Simulation summary

Calculations on an O atom (bonded to 1 In, 1 Ga and 1 Zn; to 2 In, 1 Ga and 1 Zn without the defect; 2.74 Å from the defect) at an O vacancy holding one H (charge +1; as H on metal; the missing O was bonded to 1 In, 2 Ga and 1 Zn; nearest metals Ga at 2.0 Å, Ga at 2.0 Å, Zn at 2.1 Å, In at 2.4 Å and Zn at 3.7 Å) in a-InGaZnO4 at a low density of 5.24 g/cm³ with LAK on r2SCAN geometries (remark: such values missed their lab check; a learned potential made the glass; the structure isn't a minimum in HSE06) yield a NQCC C_Q for ¹⁷O of 4.24 MHz.